## ScHf4P5 (R-3m)
DFT-r2SCAN results
small-sphere absorption in water over the 400–700 nm range: 19 μm²/μm³
small-sphere absorption in water over the 700–1350 nm range: 9.8 μm²/μm³

## Sc3Te4 (C2/m)
r2SCAN+rVV10 results
second-order elastic constant C$_{44}$: 33.1 GPa
second-order elastic constant C$_{55}$: 33.1 GPa
second-order elastic constant C$_{66}$: 31.0 GPa
second-order elastic constant C$_{15}$: -5.6 GPa
second-order elastic constant C$_{25}$: 5.3 GPa
second-order elastic constant C$_{35}$: 10.0 GPa

## GdSb3O9 (P21/m)
DFT-r2SCAN results
Gd-projected spin moment magnitude from a calculation with spin-orbit coupling: 6.86 μB

## KNaGdTaO$_5$ (P4/nmm)
DFT-r2SCAN results
θ$_{CW}$: -0.088 K